{"formula": "α-cristobalite SiO2(101) with 4.9 single silanols per nm²", "case": "O atom (bonded to C and Sn; accepting an H bond from O; one of 4 alike) of intact adsorbed Sn(OMe)4, coverage 0.61 per nm²", "xc": "r2SCAN ΔSCF on r2SCAN+rVV10 geometries", "remark": "its lab check passed, but had no case like this", "O 1s binding energy (referenced to the vacuum level of the adsorbate-free surface, calibrated to one measured line) [eV]": 536.91, "XPS chemical shift of O 1s from the substrate component [eV]": -1.06, "initial-state term of ΔEB(O 1s) relative to the substrate line [eV]": -0.60, "final-state (screening) contribution to the O 1s binding energy shift from the substrate line [eV]": -0.46}
{"formula": "hydroxylated α-Al2O3(0001), with 15.3 bridging OH per nm²", "case": "O atom (in C10H14IrO4; bonded to C and Ir; O-C 1.28 Å, O-Ir 1.99 Å; one of 2 alike) of the adsorbed product of the step O-H* + Ir(acac)3 → O-Ir(acac)2* + Hacac, coverage 0.73 per nm²", "xc": "PBEsol ΔSCF on r2SCAN+rVV10 geometries", "remark": "its lab check passed, but had no case like this; the product may have lower forms", "O 1s binding energy (referenced to the vacuum level of the adsorbate-free surface, calibrated to one measured line) [eV]": 536.47, "XPS chemical shift of O 1s from the substrate component [eV]": 2.13}
{"formula": "hydroxylated monoclinic HfO2(-111), with 2.3 terminal OH and 2.3 bridging OH per nm²", "case": "surface O atom (bonded to 3 Hf, and to Si of the adsorbate; 1.3 Å below the adsorbate-free surface's top heavy atom) beside intact adsorbed trisilylamine, coverage 0.76 per nm²", "xc": "HSE06 ΔSCF on r2SCAN+rVV10 geometries", "remark": "its lab check passed, but had no case like this", "O 1s binding energy (referenced to the vacuum level of the adsorbate-free surface, calibrated to one measured line) [eV]": 535.50, "XPS chemical shift of O 1s from the substrate component [eV]": 0.30}